Simulation summary

Compound, Symmetry, Case, Theory, Computed band gap [eV]
Sc3InGa2N6, C2/m, C2/m order with 53% unlike pairs, WC, 1.64
tetragonal GaAl₂As₃, I4̄m2, -2% biaxial strain in the (001) plane, HSE06@PBE, 1.95
monoclinic MoReTe₄, C2/m, +2.4% uniaxial strain along [010], optB88-vdW, 0.00
trigonal LiPOS, P3m1, -, hybrid DFT (HSE06), 2.14
hexagonal CoZn, P6̄m2, +0.75% biaxial strain in the (0001) plane, WC, 0.00
hexagonal ordered AlSe₀.₅S₀.₅, P6̄m2, -, HSE06@PBE, 1.95
rhombohedral ordered Hf₀.₅Zr₀.₅O₂, R3̄m, -, DFT-PBE, 3.48
tetragonal LiLaSn₂O₆, I4̄2m, -, DFT-PBEsol, 2.19